Calculated properties

Task: estimate the HSE06 result for Cu3Au-type VIr₃ (remark: not checked against measurements; this method has a lower state, which isn't used).
Answer: specific Sharvin conductance, (001) plane 0.669 ×10¹⁵ S/m², specific Sharvin conductance, (110) plane 0.652 ×10¹⁵ S/m², specific Sharvin conductance, (111) plane 0.668 ×10¹⁵ S/m² and mean ballistic G/A, averaged over all planes 0.661 ×10¹⁵ S/m²